Simulation summary

pristine Si(100) in the p(2×2) asymmetric-dimer structure, band of the umbrella of CH3 bonded to C (mixed with the wag of CH2 bonded to C and N; 5 modes per cell) at the reacting site after the step Hf(NEtMe)4 → Hf(NEtMe)3* + NEtMe*, cell covering 1.2 square nanometres by DFT-PBEsol (remark: the product may have lower forms) → intensity-weighted ⟨ν̃_harm⟩ 1318 cm⁻¹
monoclinic hafnium(IV) oxide (P21/c), Be dopant on a Hf site, charge -2, atom: Hf with 7 O at 2.02 to 2.28 Å and 1 Be at 2.61 Å, 2.6 Å from the defect by PBEsol ΔSCF on r2SCAN geometries (remark: such values missed their lab check, which had only other elements; the frozen core may make Hf's shifts 10 to 20% too large) → ΔBE(Hf 4f) vs. defect-free bulk -0.33 eV
bare Cu(111), butyltrihydroxysilane adsorbed, 0.88 nm² cell by transition-state theory on rev-vdW-DF2//r2SCAN+rVV10 (remark: this method missed its lab check on desorption; crowded by its periodic images) → activation energy of non-dissociative desorption at 250 °C (Arrhenius) 0.77 eV, log10(k_des/s⁻¹) for molecular desorption at 150 °C 9.0, log10(k_des/s⁻¹) for molecular desorption at 250 °C 10.7, log10(k_des/s⁻¹) for molecular desorption at 350 °C 11.9, log10(k_des/s⁻¹) for molecular desorption at 450 °C 12.7
pristine W(110), reaction HfCp(NMe2)3 → Hf(C5H5)(NMe2)2* + NMe2* (HfCp(NMe2)3 = (cyclopentadienyl)tris(dimethylamido)hafnium) at a full inhibitor layer of acetic acid (bound by AcOH → C2H3O2* + ½ H2; 7.4 per nm²), less one molecule per cell,, 10 Pa gas pressure, 1.48 nm² cell by transition-state theory on rev-vdW-DF2//r2SCAN+rVV10 (remark: not checked against measurements; from a constrained structure, not a true saddle; the final products' energy is unknown; the inhibitors move aside, over an unknown barrier; with estimated vibrations) → log10(r_net / s⁻¹) per site at 150 °C, competing reactions neglected -65.2, log10(r_net / s⁻¹) per site at 250 °C, competing reactions neglected -54.1, log10(r_net / s⁻¹) per site at 350 °C, competing reactions neglected -46.5
the aqueous reaction H2O2 + [Si(OH)3(BH3)]⁻ → H2O + [Si(OH)3(OBH3)]⁻, undissociated molecules at 1 mol/L in pure water, no explicit solvent by r2SCAN-D4/SMD//B3LYP-D4 (remark: checked against only a few measurements) → change in Gibbs energy on reaction at 25 °C -479.8 kJ/mol
polar orthorhombic (Pca21) ZrO2 with Lu on 12.5% of the cation sites and Ta on 12.5% of the cation sites, stress-free, one quasi-random Zr24Lu4Ta4O64 cell, single domain, axis 1 the long one and 3 along the polarization as counted from fluorite by r2SCAN+rVV10 → clamped-ion piezoelectric constant e33 0.65 C m⁻², e33^int -2.32 C m⁻², clamped-ion component C33 of the elastic tensor 425 GPa
cyclic CH(O)CH2CH2CHCHCH2CH2CH adsorbed on the Rh(211) surface by rev-vdW-DF2 → shortest O–Rh bond length between adsorbate and surface 1.94 Å, shortest C–Rh bond length between adsorbate and surface 2.15 Å, shortest H–Rh bond length between adsorbate and surface 1.91 Å, internal O-C bond length of the adsorbate 1.41 Å, r_max(C–C), adsorbate-internal bonds 1.54 Å, internal C-H bond length of the adsorbate 1.15 Å
clean cobalt (0001) surface, ordered monolayer of the thiol C11H24OS (R-SH → RS* + ½ H2, R = 11-hydroxyundecyl), coverage 4.76 molecules nm⁻², 1 per surface cell by rev-vdW-DF2 (remark: this kind of calculation missed its lab check; such tilts were far too large) → polar angle of the tail axis measured from the substrate normal 37 deg
gas-phase reaction AlCl2(iPr-amd) → AlCl2 + iPr-amd, iPr-amd: N,N'-diisopropylacetamidinato by a collision-limit estimate on PBE0-D3(BJ) (remark: not checked against measurements) → log10 k∞ (s⁻¹), upper bound, 200 °C -36.1, log10 k∞ (s⁻¹), upper bound, 300 °C -26.2, log10 k∞ (s⁻¹), upper bound, 400 °C -19.2
amorphous Al2O3 with a surface OH density of 7.2 nm⁻², surface O atom (bonded to 3 Al; 3.0 Å below the adsorbate-free surface's top heavy atom) beside reacted HI (split into I (with no bond to the surface) and H (on O)), adsorption density 0.90 nm⁻² by PBEsol ΔSCF on r2SCAN+rVV10 geometries (remark: its lab check passed, but had no case like this; one small patch, and a learned potential made the glass; the surface is metastable, as it has a lower form; other products may be lower) → O 1s binding energy (referenced to the vacuum level of the adsorbate-free surface, calibrated to one measured line) 535.73 eV, O 1s binding energy shift relative to the substrate peak -0.31 eV
the aqueous cleavage of the Si-Ge bond of SiH2(GeH3)-GeH3 (a cluster model of SiGe) by HF with acetic acid, 3 further explicit waters, etchant at 1 mol/L, its parts already together, associative path by ωB97M-V/C-PCM//B3LYP-D4 (remark: this method missed its lab check) → Gibbs free energy of association of the separated reactants into the reactant complex at 25 °C 53.4 kJ/mol, free energy of TS1 with respect to the isolated reactants at 25 °C (Si–F formation with 2 H transfers) 87.6 kJ/mol, G(first intermediate, adduct) − G(separated reactants) at 25 °C 88.2 kJ/mol, relative Gibbs energy ΔG of INT2 (bond cleaved, incoming group bound to the central atom, 25 °C, separated reactants as zero) 107.3 kJ/mol, Gibbs energy ΔG of the post-reactive complex relative to the reactants at infinite separation (25 °C) -37.7 kJ/mol
initially bare MgO(100), after adsorbing 5.7 HF per nm², 1.41 nm² cell by rev-vdW-DF2//r2SCAN+rVV10 (remark: a rebuilt layer, which a real surface needn't reach) → surface-modification-induced change in vacuum level relative to the electrostatic potential at the slab center -0.87 eV
OH-terminated amorphous SiO2 (4.1 OH nm⁻²), MoF6 adsorbed on a full inhibitor layer of (dimethylamino)trimethylsilane (bound by SiMe3(NMe2) + H* → SiC3H9* + C2H7N; 2.8 per nm²), 10 Pa gas pressure, 1.45 nm² cell by transition-state theory on optB88-vdW//r2SCAN+rVV10 (remark: not checked against measurements; one patch of a glass that a learned potential made; the slab has a lower form; with estimated vibrations) → log10 of the fractional coverage of physisorbed or chemisorbed intact molecules in equilibrium with the gas at 400 °C, not counting reactions -8.9
amorphous In-Ga-Zn oxide (In:Ga:Zn = 1:2:1), O atom (neighbours Ga at 1.96 Å (which has 5 O), In at 2.07 Å (5 O), In at 2.12 Å (6 O); 3.97 Å from the defect) at an O vacancy (charge 0; the missing O was bonded to 2 Ga and 1 Zn; nearest metals Zn at 1.6 Å, Ga at 1.6 Å, Ga at 1.6 Å, Ga at 3.1 Å and Ga at 3.3 Å), 1 eV broadening, energy scale calibrated to ZnO's measured peak by r2SCAN with a full core hole (remark: such values missed their lab check; a learned potential made the glass) → X-ray absorption peak energy Ep (O K edge, 5th of 5 peaks) 546.1 eV
F at the coincidence interface of Rh(111) with Ta-terminated WC-type TaN(0001), one solute atom per 1.00 nm², matched at 16:13 surface cells, rotated by 13.9°, TaN strained by 1.5% and 1.5% by DFT-PBEsol (remark: not checked against measurements; an idealized interface, with no sites tried inside the TaN) → segregation energy at the preferred site with respect to the substitutional position in bulk Rh (negative = exothermic) -2.90 eV
amorphous Si3N4 with 4.3 NH2 and 4.3 NH per 100 Å² of surface, reaction [C2F3O2]* + Hf(NMe2)4 → NMe2* + [C2F3O2]Hf(NMe2)3 (Hf(NMe2)4 = tetrakis(dimethylamido)hafnium) at a full inhibitor layer of CF3COOH (bound by CF3COOH + NH2* → C2O2F3* + NH3; 3.4 per nm²), 10 Pa gas pressure, 1.16 nm² cell by transition-state theory on ωB97M-V//r2SCAN+rVV10 (remark: not checked against measurements; an unconfirmed saddle; its edge-sharing tetrahedra may be unusually reactive; one patch of a glass that a learned potential made; the slab has a lower form; with estimated vibrations) → log10(r_net / s⁻¹) per site at 150 °C, competing reactions neglected -28.2, log10(r_net / s⁻¹) per site at 250 °C, competing reactions neglected -23.9, log10(r_net / s⁻¹) per site at 350 °C, competing reactions neglected -21.0
one absorbed water molecule (undissociated or split into a hydroxyl pair) in amorphous InGaZnO4 prepared at a cooling rate of 270 K/ps, at a site beside a void where it rests at charge 0 as two hydroxyls, with O bonded to Ga at 1.88 Å, In at 2.14 Å, and O bonded to Ga at 1.90 Å, In at 2.24 Å, Fermi level at the conduction band minimum, against water vapour by DD-PBE0 (remark: a learned potential made the glass; not checked against measurements, and a related check on crystals missed; without dispersion; one site in one model; includes a lasting rearrangement of the glass) → ΔEf (charge 0) -1.24 eV
4H-SiC (P63mc), B on C's site, 4H polytype, quasi-cubic (k) C site, neutral, 1 unpaired electron, averaged over directions by HSE06 (partly with r2SCAN force constants) + T-matrix and Boltzmann transport (remark: the same calculation in r2SCAN missed its lab check; leaves out scattering by the defect's spin or reorientation; rough, as its electronic state depends on the k-points; the force constants are rough) → defect concentration at which κ_latt(300 K) is 10% below its defect-free value 2.6e+18 per cm³, defect concentration at which κ_latt(300 K) is 50% below its defect-free value 4.7e+19 per cm³
B4 zinc monoxide, vacant Zn site, charge -2, atom: O with 3 Zn at 1.88 to 1.89 Å, 2.2 Å from the defect by DFT-r2SCAN → ground-state Bader charge of O -1.24 e, Δq_Bader(O) relative to the pristine bulk 0.03 e
gaseous WO2(OiPr)2, name: diisopropoxodioxotungsten by ωB97M-V without VV10//ωB97X-D3(BJ) (remark: not checked against measurements) → static isotropic electronic polarizability α_iso 18.9 Å3
adsorbate layer of NO on Mo5Si3(110) with Si termination, 1.01 nm² of surface per periodic cell by RPBE//rev-vdW-DF2 (remark: not checked against measurements; the surface itself rearranges) → adsorption energy per adsorbate averaged over the adlayer, 9.9 per square nanometre, negative if bound -1.15 eV, adsorption energy per adsorbate averaged over the adlayer, 10.9 per square nanometre, negative if bound -1.08 eV
aqueous cleavage of the Si-N bond of Si(SiH3)(NH2)2-NHSiH3 (a cluster model of silicon-rich nitride) by H3PO4, associative pathway, 3 additional explicit waters, etchant concentration 1 mol/L by PBE0-D3(BJ)/SMD//B3LYP-D4 (remark: this method missed its lab check; no saddle was found, so a constrained structure stands in for it) → free energy of TS1 (Si–O formation with H transfer) relative to the isolated reactants at 25 °C 11.4 kJ/mol, TS4 Gibbs energy ΔG referenced to the separate reactants at 25 °C (Si–N bond rupture) -28.9 kJ/mol
otherwise clean Si(001)-(2×1) with one subsurface P atom directly below the reaction site, reaction PH2* → PH* + H* (decomposition of an adsorbed fragment; the group's H moves to a surface Si atom that is two bonds from its site, and its P atom bonds to a surface Si atom that is two bonds from its site) at the two atoms of one dimer (Si-PH2 and Si-H), cell cross-section 2.36 nm² parallel to the surface by transition-state theory on RPBE//r2SCAN+rVV10 (remark: r2SCAN+rVV10 missed its lab check on barriers; a bare dimer is flat rather than buckled in some state) → decadic logarithm of the kinetic constant for passing over the barrier, k in s⁻¹, at 400 °C 6.9, decadic logarithm of the kinetic constant for passing over the barrier, k in s⁻¹, at 600 °C 8.2, decadic logarithm of the kinetic constant for passing over the barrier, k in s⁻¹, at 800 °C 9.0, decadic logarithm of the kinetic constant for passing over the barrier, k in s⁻¹, at 1000 °C 9.6
unsupported (001) nanosheet comprising 6 cationic layers of orthorhombic Pca21-Hf0.5Zr0.5O2, polar axis c, Hf and Zr in alternate planes, 1×2 cell, with 2 × (OH⁻ added on the positive face and H⁺ added on the negative face), doped with 1 Sr for Hf and 1 O vacancy per 53 Å² cell, dopants in the outermost cation layer at the polarization's negative face by r2SCAN+rVV10 (remark: not checked against measurements) → dopant solution energy (rocksalt SrO consumed, monoclinic HfO2 formed) -1.528 eV per Sr